Computed values

## Zr6C5O [C2/m, monoclinic], neutral carbon vacancy defect (site 2 of 3), vs. pure elements, 36 atoms/cell
DFT-HSE06 results
remark: doubtful: it includes the strain energy of another functional's geometry
energy of formation: 1.68 eV

## Cs2ZnF5 [P4/mmm, tetragonal], neutral fluorine vacancy defect (5-fold site), vs. pure elements, 32 atoms/cell
DFT-r2SCAN results
energy of formation: 0.54 eV

## ordered Sn0.4Si0.6 [I-4m2, tetragonal], neutral silicon vacancy defect (site 3 of 3), 30-site supercell, μ_Si at the Si-rich limit
DFT-HSE06 results
remark: doubtful: it includes the strain energy of another functional's geometry
energy of formation: 2.23 eV

## YInSe2 [R-3m, rhombohedral], neutral yttrium vacancy defect, vs. pure elements, 28 atoms/cell
vdW-DF2 results
remark: doubtful: it includes the strain energy of another functional's geometry
energy of formation: 6.26 eV

## Sr4SSe3 [P2/c], neutral Sr vacancy (next to 2 S and 4 Se), 32-atom cell, from the pure elements
BEEF-vdW results
remark: doubtful: it includes the strain energy of another functional's geometry
energy of formation: 6.74 eV

## YSc3Zn8 [P3m1, trigonal], neutral zinc vacancy defect (site 2 of 4), vs. pure elements, 36 atoms/cell
DFT-PBEsol results
energy of formation: 1.84 eV

## TaCu4Zn5 [P4/mmm], neutral Cu-on-Ta antisite, 40-atom cell, from the pure elements
BEEF-vdW results
remark: doubtful: it includes the strain energy of another functional's geometry
energy of formation: 0.29 eV

## Co13Ni3 [Amm2, orthorhombic], neutral nickel vacancy defect (next to 10 Co and 2 Ni), 32-site supercell, μ_Ni at the Ni-rich limit
PET-OMat-S (machine-learned potential) results
energy of formation: 1.78 eV

## NbPt12Al3 [P4/mmm, tetragonal], neutral platinum vacancy defect (site 1 of 5), vs. pure elements, 32 atoms/cell
PET-MAD-S 1.6 (machine-learned potential) results
energy of formation: 1.98 eV

## Sr2Rh3PdGe4 [P-4m2, tetragonal], neutral germanium vacancy defect (site 1 of 3), vs. pure elements, 30 atoms/cell
r²SCAN+SOC results
remark: doubtful: it includes the strain energy of another functional's geometry
energy of formation: 1.55 eV

## CsScCdBr6 [P312, trigonal], neutral bromine vacancy defect, vs. pure elements, 27 atoms/cell
PET-OMat-S+D3(BJ) (machine-learned potential) results
energy of formation: 2.87 eV

## InHS [P-1, triclinic], neutral hydrogen vacancy defect, vs. pure elements, 24 atoms/cell
HSE06+D3(BJ) results
remark: doubtful: it includes the strain energy of another functional's geometry
energy of formation: 2.27 eV

## TiSn3S6Se2 [P3m1, trigonal], neutral selenium vacancy defect (site 1 of 2), vs. pure elements, 36 atoms/cell
DFT (LDA) results
remark: doubtful: it includes the strain energy of another functional's geometry
energy of formation: 1.24 eV

## Sc2Zn3Si [Fmmm, orthorhombic], neutral zinc vacancy defect (site 2 of 2), vs. pure elements, 36 atoms/cell
DFT-PBEsol results
energy of formation: 1.47 eV

## RuPt2CuAl8 [P422, tetragonal], neutral platinum vacancy defect (next to 8 Al and 2 Cu), vs. pure elements, 24 atoms/cell
SevenNet-l3i5 (machine-learned potential) results
energy of formation: 2.67 eV

## Nb3Ru [Pm-3n, cubic], neutral niobium vacancy defect, 32-site supercell, μ_Ru at the Ru-rich limit
PET-OMat-S (machine-learned potential) results
energy of formation: 2.62 eV

## Sr2Cu6As5 [I4/mmm, tetragonal], neutral copper vacancy defect (4-fold site), vs. pure elements, 26 atoms/cell
DFT-r2SCAN results
energy of formation: -0.09 eV

## Sc8C3NS3 [R-3m, rhombohedral], neutral carbon vacancy defect, vs. pure elements, 30 atoms/cell
DFT (LDA) results
remark: doubtful: it includes the strain energy of another functional's geometry
energy of formation: 1.71 eV

## Sc3Si5 [P31m, trigonal], neutral hydrogen in an interstitial position, 24-site supercell, μ_Sc at the Sc-rich limit
AM05 results
remark: doubtful: it includes the strain energy of another functional's geometry
energy of formation: 0.17 eV

## La2RhPtP2 [P3m1], neutral Rh vacancy, 54-atom cell, from the pure elements
r²SCAN+SOC results
remark: doubtful: it includes the strain energy of another functional's geometry
energy of formation: 0.98 eV

## YSc7 [Fm-3m, cubic], neutral oxygen in an interstitial position, 32-site supercell, μ_Y at the Y-rich limit
DFT-r2SCAN results
energy of formation: -6.44 eV

## ordered Si0.5Ge0.5 [R3, rhombohedral], neutral silicon vacancy defect (next to 2 Ge and 2 Si), 32-site supercell, μ_Si at the Si-rich limit
DFT (LDA) results
remark: doubtful: it includes the strain energy of another functional's geometry
energy of formation: 1.51 eV

## Pd3Au4AgSn8 [P-3m1, trigonal], neutral silver antisite on the gold site (next to 2 Pd and 6 Sn), vs. pure elements, 48 atoms/cell
DFT-HSE06 results
remark: doubtful: it includes the strain energy of another functional's geometry
energy of formation: 0.48 eV

## Ga7AlAs7Sb [R3m, rhombohedral], neutral gallium vacancy defect (site 4 of 7), vs. pure elements, 48 atoms/cell
DFT-HSE06 results
remark: doubtful: it includes the strain energy of another functional's geometry
energy of formation: 4.10 eV

## CdZn5S2Se4 [P3m1], neutral Cd-on-Zn antisite (site 4 of 5), 36-atom cell, from the pure elements
DFT-HSE06 results
energy of formation: 0.39 eV

## Ga4AlAs4Sb [R3m], neutral Ga vacancy (site 1 of 4), 30-atom cell, from the pure elements
DFT-r2SCAN results
energy of formation: 3.20 eV

## Pu2O2S [P-3m1, trigonal], neutral plutonium vacancy defect, vs. pure elements, 30 atoms/cell
DFT-r2SCAN results
remark: doubtful: it includes the strain energy of another functional's geometry
energy of formation: 4.55 eV

## NbMoS2Se2 [Imm2, orthorhombic], neutral selenium vacancy defect (next to 3 Mo), vs. pure elements, 24 atoms/cell
r²SCAN+rVV10 results
energy of formation: 3.33 eV

## TiNbWRu [Pmmm], neutral Ru vacancy, 32-atom cell, from the pure elements
DFT-HSE06 results
remark: doubtful: it includes the strain energy of another functional's geometry
energy of formation: 4.22 eV

## BaLaZnNbO6 [P1], neutral O vacancy (site 5 of 6), 40-atom cell, from the pure elements
r²SCAN+rVV10 results
energy of formation: 5.80 eV

## Ba4Ag3Ga [Pmm2, orthorhombic], neutral barium vacancy defect (next to 5 Ag and 2 Ga), vs. pure elements, 32 atoms/cell
DFT-r2SCAN results
energy of formation: 1.81 eV

## Ba2CaMg3 [P4/mmm, tetragonal], neutral boron in an interstitial position, vs. pure elements, 24 atoms/cell
DFT (LDA) results
energy of formation: 1.72 eV